Computed values

When a neutral interstitial H atom in fcc Ni (vs. pure elements, 27 atoms/cell) is calculated with MACE-MPA-0 (machine-learned potential), the formation energy E_f is 0.00 eV.